DFT results

Task: estimate the LAK on r²SCAN geometries result for a Ga atom (bonded to 4 O; 3.41 Å from the defect) at an O vacancy holding one H (charge -1; as H on metal; the missing O was bonded to 1 In and 2 Zn; nearest metals Zn at 1.9 Å, In at 2.4 Å, Zn at 2.8 Å, Ga at 3.2 Å and Ga at 3.4 Å) in a-InGaZnO4 at a low density of 5.24 g/cm³ (remark: such values missed their lab check; a learned potential made the glass; metals trap two of the electrons, and in HSE06 such forms are almost never as stable as charge +1; the sign means little, as η is near 1).
Answer: quadrupole interaction constant C_Q of the ⁷¹Ga nucleus 12.6 MHz